4H-SiC, Cl_C–V_C complex, 4H polytype, charge +2, spin 1/2, on the quasi-cubic site of C and the quasi-cubic site of C, about C1 symmetry, nucleus: C with 4 Si at 1.87 to 2.04 Å, 3.41 Å from the atom with the most spin | HSE06 hybrid DFT | isotropic ¹³C hyperfine coupling constant: 40.2 MHz | axial component b of the carbon-13 hyperfine tensor (A∥ = a + 2b): 4.26 MHz | local spin population from Voronoi analysis: 0.047 electrons | s-projected spin magnetization within the atom's PAW sphere: 0.006 electrons | integrated p spin density inside the atomic PAW sphere: 0.024 electrons